crystal; symmetry; functional; remark; ΔE_f [eV atom⁻¹]
KGaTe2; I4/mcm; SCAN+rVV10; -; -0.8
PtPbF6; R-3; DFT (LDA); doubtful: it includes the strain energy of another functional's geometry; -2.0
Ba2Al3Ag; R-3m; N12; -; -0.2
Hg2Ge2P3Bi; C2; mBEEF; -; 0.1
RuAl₂; I4/mmm, no. 139; DFT-r2SCAN; -; -0.8
TaGe; I4₁md, no. 109; SCAN; -; 0.0
HfTiNi₆; P6̄m2, no. 187; DFT-HSE06; -; -0.4
CaRh₃Ga₂; P6/mmm, no. 191; DFT-HSE06; -; -0.8
SrAl₂Y; Fm3̄m, no. 225; DFT-HSE06; -; -0.2
BaInP; P3m1; DFT-PBEsol; -; -0.7
FeAlH₆; R3̄, no. 148; DFT-r2SCAN; -; 0.2
Cd₂Zn₅STe₆; R3m, no. 160; DFT-PBEsol; -; -0.4
Ti3Au; P4/mmm; DFT-HSE06; -; -0.2
TiHfCr₄; F4̄3m, no. 216; DFT-r2SCAN; -; 0.1
V₂MoAl; Ama2, no. 40; DFT-HSE06; -; -0.2
Zr₄SnGe; Imma, no. 74; optPBE-vdW; -; -0.5
LiRh₂NiC; P4/mmm, no. 123; DFT-HSE06; -; -0.1
Ga₂Al₅P₇; Imm2, no. 44; DFT-r2SCAN; -; -0.7
WV₂C₂Si; P6₃/mmc, no. 194; DFT-PBEsol; -; -0.4
ZnGaAlO₄; I4̄, no. 82; PBEsol+D3(BJ); doubtful: it includes the strain energy of another functional's geometry; -2.1
Ba₂SrF₆; Immm, no. 71; MS0; -; -4.0
Sc₄Zr₂Bi₂ON; I4/mmm, no. 139; DFT (LDA); -; -1.3
Sn₂S₃Te; P3̄m1, no. 164; rVV10; -; -0.4
La₂PTe; R3̄m, no. 166; DFT (LDA); -; -1.7
Sr₂MgTeO₆; C2/m, no. 12; SevenNet-0+D3(BJ) (machine-learned potential); -; -2.5
Zr₃Ir₆FeCo₂; C2/m, no. 12; vdW-DF-cx; "not the ground state; doubtful: it includes the strain energy of another functional's geometry"; -0.6
TiW₂N₃; Cm, no. 8; AM05; doubtful: it includes the strain energy of another functional's geometry; -0.9
In₃Al₃P₅Bi; P3m1, no. 156; r²SCAN+rVV10; doubtful: it includes the strain energy of another functional's geometry; -0.4
RbNaMg₂P₂; P4mm, no. 99; PET-OMat-S (machine-learned potential); -; -0.6
HfAgZn; P6̄m2, no. 187; RPA@r²SCAN; doubtful: it includes the strain energy of another functional's geometry; 0.0
Sr2O5I; C2; RPA@r²SCAN; -; -1.8
ZrSn₃Te₇Se; Pm, no. 6; DFT-HSE06; doubtful: it includes the strain energy of another functional's geometry; -0.3